Calculated properties

compound, symmetry, case, functional, remark, specific surface energy [J/m^2], measured
orthorhombic silver(I) sulfate, -, "(001) facet, film thickness 6.1 Å", PBE, -, 0.27, -
InGa2P3, I-4m2, "(100) surface, 3.9 Å film", LDA, doubtful: it includes the strain energy of another functional's geometry, 0.74, -
AlInN4Sc2, "C2/m, monoclinic", "(010) facet, film thickness 7.9 Å", PBE, -, 2.06, -
PdNiGe2, Pmn21, "(100) surface, 5.3 Å film", PBEsol, -, 1.40, -
Ge3PbSi2, "I-4m2, tetragonal", "(100) facet, film thickness 8.2 Å", PBE, -, 0.72, -
NbC, F-43m, "(110) surface, 5.1 Å film", PBEsol, -, 2.17, NbC (Fm-3m): mean surface energy 2.35 J/m²
Ag2Th, "P6/mmm, hexagonal", "(10-11) facet, film thickness 10.3 Å", r²SCAN, -, 1.15, -
Al2GaP3, "P3m1, trigonal", "(11-20) facet, film thickness 7.7 Å", optB88-vdW, doubtful: it includes the strain energy of another functional's geometry, 1.06, -
Ba2Sn, Pnma, "(010) surface, 11.4 Å film", PBE, -, 0.44, -
Co2ZrSi2, I4/mmm, "(100) surface, 5.6 Å film", LDA, -, 3.03, -
AsCa4OSb, "I4mm, tetragonal", "(100) facet, film thickness 4.6 Å", SevenNet-0+D3(BJ) (machine-learned potential), -, 0.88, -
Li2Mg, "Cmcm, orthorhombic", "(100) facet, film thickness 12.2 Å", r2SCAN+D3(BJ), -, 0.76, -